DFT results

Crystal; Symmetry; Case; Method; Remark; Result
RhAl (rhodium aluminide); Pm-3m; tensile loading in the [111] direction, uniaxial stress state; DFT-r2SCAN; -; "separation of the rhodium–aluminum neighbours most extended by the load at 0% applied tensile strain 2.578 Å; separation of the rhodium–aluminum neighbours most extended by the load at 1% applied tensile strain 2.603 Å; separation of the rhodium–aluminum neighbours most extended by the load at 2.5% applied tensile strain 2.642 Å; separation of the rhodium–aluminum neighbours most extended by the load at 5% applied tensile strain 2.707 Å; separation of the rhodium–aluminum neighbours most extended by the load at 7.5% applied tensile strain 2.771 Å; separation of the rhodium–aluminum neighbours most extended by the load at 10% applied tensile strain 2.835 Å"
CCHCCC adsorbed on Al/Ru-terminated RuAl(110); -; -; r2SCAN+rVV10//rev-vdW-DF2; "the same calculation in rev-vdW-DF2 missed its lab check; the slab's lower magnetic state isn't used"; formation energy relative to CH4(g) and H2(g) 7.55 eV
H interstitial in amorphous In-Ga-O (In:Ga = 1:5); -; number of atoms: 180, sample index: 3; HSE06 (relaxed in HSE06); "a learned potential made the glass; the activation energy is too high, to judge by measurements"; activation energy for long-range migration out of the deepest trap site, charge +1 1.59 eV
SiO2/Si(001) stack (structure 3); -; "Si atom (bonded to 2 O at 1.64 Å, 1 N at 1.68 Å and 1 Si at 2.29 Å; bonded to the added N; 0.6 Å into the Si from the interface) at a regular Si-Si bond with added NH (charge 0; 1.2 Å into the Si from the interface) in a stack"; PBEsol ΔSCF on HSE06 geometries; "atoms' shifts narrowly missed their lab check; one small model of the interface; the frozen core made Si's shifts 12% too large in test molecules"; "Si 2p core-level shift relative to the same atom in the defect-free structure 0.29 eV; initial-state term of ΔEB(Si 2p) relative to the same atom in the defect-free model -0.07 eV; screening part of the defect-induced Si 2p core-level shift (same atom, with vs. without the defect) 0.36 eV"